Calculated properties

Calculations on hydrogen interstitial defect in a-In-Ti-O, In/Ti = 5/1 with DD-PBE0 (remark: a learned potential made the glass; not checked against measurements; single trapped electrons weren't searched, and may be lower in hybrids) yield a standard deviation over samples of the transition level (+1/-1, between each charge's most stable site, counting only the hydride at -1) of 0.11 eV and a standard deviation over samples of the transition level (+1/-1, between each charge's most stable site) of 0.04 eV.